{"compound": "a-Te-Sb (41 at.% Sb, balance Te)", "method": "r2SCAN with HSE06's shift", "remark": "a learned potential made the glass; this method failed a lab check: Tauc gap, between like materials", "computed Tauc gap [eV]": 0.662}
{"compound": "a-Sb-S-Se (37 at.% S and 23 at.% Se, balance Sb)", "method": "r2SCAN with HSE06's shift", "remark": "a learned potential made the glass; this method failed a lab check: Tauc gap, between like materials", "computed Tauc gap [eV]": 1.64}